DFT results

diamond-cubic Ge (space group Fd-3m), Ca on Ge's site, charge -2, Ca relaxed off the site, like an interstitial beside a vacancy
functional: GGA-PBEsol
remark: its small supercell probably lowers the symmetry; from a small supercell, whose images affect the defect strongly; the host's gap nearly or wholly closes in this functional; rough, as an atom is too loosely held to be harmonic; sensitive to a small gap between the defect's levels
Ca–Ge stretching force constant for the 3 nearest Ge atoms among the neighbors of Ca and of its initial site: 3.7 eV/Å²
radial force constant for the 4th shortest Ca–Ge contact (counting Ge atoms neighbouring Ca or its unrelaxed site): 3.4 eV/Å²
radial force constant for the 5th to 7th shortest Ca–Ge contacts (counting Ge atoms neighbouring Ca or its unrelaxed site): 1.1 eV/Å²